Compound  Case  Method  Remark  Result
superlattice built from repeated rutile TiO2/SiO2 (110) bilayers  1 and 1 cation planes in turn, stress-free, space group Pmm2, the ideal rutile cell's axes a ≤ b  LDA  not checked against measurements  lattice constant a 4.400 Å; lattice constant b 4.400 Å; lattice constant c 2.781 Å; volume per formula unit 26.92 Å³; largest deviation of a cell angle from 90° 0.1 degrees
gaseous GeCl4(NHMe2)  name: tetrachloro(dimethylamine)germanium  ωB97X-D3(BJ)  -  shortest Ge-Cl distance (center to ligand) 2.159 Å; longest Ge-Cl distance (center to ligand) 2.182 Å; Ge-N distance 2.221 Å; smallest Cl-Ge-Cl angle 94 degrees; largest Cl-Ge-Cl angle 122 degrees; smallest Cl-Ge-N angle 85 degrees
gaseous GeCl3  -  ωB97X-D3(BJ)  -  dipole moment 1.22 D
anatase TiO2 with 4 F for O and 1 Ti vacancy in 8 formula units  lowest arrangement found, stress-free, space group P2  r2SCAN+rVV10  not checked against measurements  mean bond length of Ti 1.927 Å; shortest bond of Ti 1.804 Å; effective coordination number of Ti 5.7; largest displacement of Ti from its ideal site 0.14 Å; largest displacement of O from its ideal site 0.07 Å; largest displacement of F from its ideal site 0.27 Å